DFT results

Task: estimate the r2SCAN+rVV10 result for an O atom (bonded to H and C; donating an H bond to F) of intact adsorbed EtCOOH on fluorinated monoclinic HfO₂(1̄11) surface (18.3 F/nm²) (surface coverage 0.76 nm⁻²) (remark: the surface is metastable, as it has a lower form; a bond of the surface opens).
Answer: O–H bond length 0.99 Å, O–C bond length 1.30 Å, H-bond distance between its own H and the accepting F atom 1.57 Å and vertical offset Δz from the highest non-H atom of the pre-adsorption surface 1.5 Å